## Sr2Ba4C9 (space group C2/m, monoclinic)
r²SCAN+rVV10 results
magnetic moment: 0.00 μB/atom